Calculated properties

| formula | symmetry | case | theory | remark | result |
|---|---|---|---|---|---|
| Hf2TaS4Se2 | #156 | neutral S monovacancy (V(S)) (site 2 of 4), 36-atom supercell, elemental reference states | optB88-vdW | doubtful: it includes the strain energy of another functional's geometry | energy of formation 3.30 eV |
| SrWO4 | C2/c | Si substituting for W, 1 in 4 | r2SCAN+rVV10 | - | substitutional energy 3.48 eV |
| ReSTe | F-43m, No. 216 | Sn replacing Re, 1 in 16 | r2SCAN | doubtful: the moment doesn't fit the electron count, so bands are partly filled on this k-mesh | total spin magnetic moment of the cell 1.75 μB; maximum atom-resolved spin moment 0.442 μB |
| Sr2HfTiO6 | #87 | - | r2SCAN | - | crystallographic density D_x 6.468 g cm⁻³; ⟨d_NN⟩ 2.109 Å; a 5.629 Å; c 8.062 Å; mean interatomic distance between titanium and its 6 nearest neighbouring atoms 1.967 Å; mean interatomic distance between hafnium and its 6 nearest neighbouring atoms 2.061 Å |